DFT results

r²SCAN gives TaAl3 [I4/mmm] (D022 structure, under a constant hydrostatic pressure of 8 GPa, in tension along [001], other stresses relaxed, stress and strain counted from the hydrostatic state) a volume strain ε<sub>V</sub> in tension at ε = 15% of 11.2 %.

HSE06 on r2SCAN geometries gives an O atom (bonded to 1 In, 1 Ga and 1 Zn; 3.37 Å from the defect) at interstitial H (charge -1; as a hydroxyl; nearest metals Zn at 2.3 Å, In at 2.4 Å, In at 2.5 Å, In at 3.0 Å and In at 3.2 Å) in amorphous In-Ga-Zn oxide (In:Ga:Zn = 3:1:1) (remark: such values missed their lab check; a learned potential made the glass; it may ionize in a larger cell; metals trap two of the electrons, and in HSE06 such forms are almost never as stable as charge +1) a ¹⁷O NMR quadrupolar coupling parameter C_Q of 6.03 MHz.

PBE0-D3(BJ)/SMD//B3LYP-D4 gives OH⁻-induced splitting of InCl<sub>2</sub>(H<sub>2</sub>O)-OIn(OH)<sub>2</sub>(H<sub>2</sub>O) (In<sub>2</sub>O<sub>3</sub> model cluster) at its In–O bond under aqueous conditions (3 further explicit waters, etchant at 1 mol/L, hydrolysis) (remark: this method missed its lab check; the metal has fewer neighbors than in many solids, so may react far more easily than its film; the metal may hold too few waters; ωB97M-V's barriers on metals are below measured ones; forms with a further bridge, which can be much lower, were left out) a ΔG‡(25 °C, largest rise from reactants or any earlier minimum) of 22.8 kJ mol⁻¹ and a log10 k (Eyring, per bond, k in s⁻¹, 25 °C, 1 M etchant) of 8.8.

PBEsol gives the band of the O-H stretch of weakly hydrogen-bonded OH bonded to three Zn (one mode per cell) at the reacting site after the step O-H* + SiMe3(NMe2) → O-SiMe3* + HNMe2 on (0001) facet of hexagonal wurtzite ZnO hydroxylated to 5.6 bridging OH sites per nm² (1.1 nm² cell) (remark: such values missed their lab check in r2SCAN+rVV10; the slab has an unscreened polarization field; the product may have lower forms) a harm. freq. of 3676 1/cm.

harmonic transition-state theory on RPBE//rev-vdW-DF2 gives H elimination from adsorbed cyclo[CH(CH<sub>2</sub>CH<sub>3</sub>)CH<sub>2</sub>CH<sub>2</sub>CH<sub>2</sub>CH<sub>2</sub>] to adsorbed cyclo[C(CH<sub>2</sub>CH<sub>3</sub>)CH<sub>2</sub>CH<sub>2</sub>CH<sub>2</sub>CH<sub>2</sub>] plus adsorbed H on the Al-terminated NiAl(100) surface (remark: further bonds break past the saddle) a log10 of the reverse reaction rate per site in s⁻¹ at unit coverages and 300 °C of 2.5 and a log10 of the reactive sticking coefficient at 300 °C of -16.1.

PBEsol ΔSCF on r2SCAN+rVV10 geometries predicts that a surface O atom (bonded to H, and to Si of the adsorbate; accepting 2 H bonds from O, donating an H bond to O; 1.4 Å above the adsorbate-free surface's top heavy atom) beside reacted SiMe3Cl (split into C3H10OSi (with OH from the slab, with no bond to the surface) and Cl (on Ga)) on GaN(0001) with 75% OH and 25% H<sub>2</sub>O on the top-layer Ga sites (coverage 0.95 per nm²) (remark: its lab check passed, but had no case like this; the slab has an unscreened polarization field; the surface is metastable, as it has a lower form; the slab's own field lowers the top's lines by roughly 0.2 eV against the substrate's; other products may be lower) has an O 1s core ionization energy (relative to the vacuum level of the surface with no adsorbate, calibrated using one experimental peak) of 536.59 eV.

rev-vdW-DF2 gives W in place of one Nb atom 4.1 Å below the Si-terminated NbSi2(10-12) surface a d<sub>min</sub>(W–Nb) of 3.20 Å.

PBEsol on HSE06 geometries predicts that the complex formed by Ti substituting for Al and Mg substituting for Al in aluminium nitride (charge -1, spin 1/2, about Cs symmetry, nucleus: Al with 4 N at 1.85 to 1.89 Å, 3.03 Å from the atom with the most spin, mean of 2 alike) has a ²⁷Al quadrupolar coupling constant of -3.44 MHz and a net spin within the atom's Voronoi cell of 0.007 electrons.